Within r2SCAN+rVV10, Y6CuAuAl4 (space group I4/mmm, tetragonal) is found to have a density of states within about 0.4 eV of the Fermi energy of 0.550 states/eV per atom. Within revTPSS, NiAgB2Br8 (space group P-3m1) (remark: doubtful: the average over energy may be far from the value at the Fermi level itself, and can even change the other way) is found to have a density of states within about 0.4 eV of the Fermi energy of 0.234 states/eV per atom. Hf2MnPt9 (space group P4/mmm) (spins ferromagnetic) was studied in mBEEF, where its density of states within about 0.4 eV of the Fermi energy equals 0.495 states/eV per atom, its spin polarisation of the electronic states near the Fermi level equals 17.40 % and its highest spin moment of any atom equals 4.224 Bohr magnetons. Within r2SCAN-L, MoCoPt6 (space group P4/mmm, tetragonal) (remark: not the ground state) is found to have a density of states within about 0.4 eV of the Fermi energy of 1.061 states/eV per atom and a highest spin moment of any atom of 2.021 Bohr magnetons.